Calculated properties

At the DFT-PBEsol level, the (11-20) surface of AlGa3As4 [R3m] (d_slab = 10.0 Å) shows a specific surface energy of 0.73 J m⁻².

At the DFT-PBE level, the (0 1 0) surface of Ga2AlInP4 [Cm] (d_slab = 4.0 Å) shows a specific surface energy of 0.51 J m⁻².

According to DFT-PBE, the (0 1 0) surface of TiRuO4 [Cmmm] (d_slab = 10.0 Å) has a specific surface energy of 0.57 J m⁻².

According to SevenNet-0 (machine-learned potential), the (0 1 0) surface of SnHfO4 [Cmmm] (d_slab = 10.3 Å) has a specific surface energy of 1.17 J m⁻².

According to PBE+D3, the (11-20) surface of ZnCdSeTe [R3m] (d_slab = 8.8 Å) (remark: doubtful: it includes the strain energy of another functional's geometry) has a specific surface energy of 0.42 J m⁻².

At the revPBE+D3(BJ) level, the (1 1 0) surface of zincblende cadmium telluride (d_slab = 11.7 Å) (remark: doubtful: it includes the strain energy of another functional's geometry) shows a specific surface energy of 0.43 J m⁻².

According to DFT-PBEsol, the (11-20) surface of LiPt [P-6m2] (8.3 Å film) (remark: doubtful: it includes the strain energy of another functional's geometry) has a specific surface energy of 1.70 J m⁻².

At the MACE-MPA-0 (machine-learned potential) level, the (110) surface of W4Mo [C2/m] (4.2 Å film) shows a specific surface energy of 3.36 J m⁻².

At the PET-OMat-S (machine-learned potential) level, the (11-20) surface of PtNi [P-6m2] (d_slab = 6.7 Å) shows a specific surface energy of 2.20 J m⁻².

At the SevenNet-0 (machine-learned potential) level, the (11-20) surface of CoCu [R-3m] (7.5 Å film) shows a specific surface energy of 1.93 J m⁻².

At the PET-MAD-S 1.6 (machine-learned potential) level, the (0 0 1) surface of V2Ti2HfN5 [Immm] (d_slab = 15.0 Å) shows a specific surface energy of 3.01 J m⁻².

According to DFT (r2SCAN), the (1 0 0) surface of InLi3 [I4/mmm] (d_slab = 6.3 Å) (remark: doubtful: it includes the strain energy of another functional's geometry) has a specific surface energy of 0.61 J m⁻².

At the PET-OMat-S+D3(BJ) (machine-learned potential) level, the (11-20) surface of GaInScN3 [P3m1] (d_slab = 6.3 Å) shows a specific surface energy of 2.07 J m⁻².

According to DFT-PBEsol, the (0 0 1) surface of TiGeO4 [P21/c] (d_slab = 9.8 Å) has a specific surface energy of 1.16 J m⁻².

At the DFT-PBEsol level, the (11-20) surface of ilmenite CdSnO3 [R-3] (11.0 Å film) shows a specific surface energy of 1.21 J m⁻².

At the DFT (r2SCAN) level, the (11-20) surface of magnesium silicon nitride (MgSiN2) [P3m1] (d_slab = 9.3 Å) shows a specific surface energy of 0.97 J m⁻².

At the DFT (r2SCAN) level, the (100) surface of IrNiSi2 [Pmn21] (5.2 Å film) (remark: doubtful: it includes the strain energy of another functional's geometry) shows a specific surface energy of 2.08 J m⁻².

According to rigid-ion Morse (force field), the (1 0 0) surface of GeSiO4 [Cmmm] (d_slab = 12.1 Å) has a specific surface energy of 1.97 J m⁻².

At the optB88-vdW level, the (0001) surface of Ag2Li [P-3m1] (d_slab = 13.7 Å) shows a specific surface energy of 0.79 J m⁻².

At the DFT-PBEsol level, the (11-20) surface of niobium subcarbide (Nb2C) [P-3m1] (d_slab = 4.7 Å) (remark: doubtful: it includes the strain energy of another functional's geometry) shows a specific surface energy of 3.27 J m⁻².

According to BLYP, the (1 0 1) surface of C16 FeZr2 (d_slab = 10.4 Å) (remark: doubtful: it includes the strain energy of another functional's geometry) has a specific surface energy of 1.50 J m⁻².

At the PET-OMat-S (machine-learned potential) level, the (10-10) surface of NiAs-type chromium antimonide (d_slab = 10.3 Å) shows a specific surface energy of 0.89 J m⁻².

At the PBE+D3 level, the (0 1 0) surface of AlInN2 [Pna21] (d_slab = 10.0 Å) (remark: doubtful: it includes the strain energy of another functional's geometry) shows a specific surface energy of 2.00 J m⁻².

At the rev-vdW-DF2 level, the (100) surface of Mo3Ag2 [C2/m] (6.8 Å film) (remark: doubtful: it includes the strain energy of another functional's geometry) shows a specific surface energy of 2.99 J m⁻².